First-principles data

Calculations on Co3Ta2Se8 (space group Pbam) with r2SCAN meta-GGA yield a μ_0M_s of 0.12 T and a spin polarisation at the Fermi level of -100 %.